Compound, Method, Result
cubic PbSe (100) deposited on orthorhombic ScAlN2 (010) [wurtzite (10-10)], r²SCAN+rVV10 with HSE06 band edges, hole barrier from PbSe into ScAlN2 1.23 eV
tetragonal Cu2ZnSiTe4 (110)/cubic La2Hf2O7 (110), r²SCAN+rVV10, separation work 0.33 J/m2; d_min (film–substrate) 1.82 Å; potential step due to the interface dipole 1.31 eV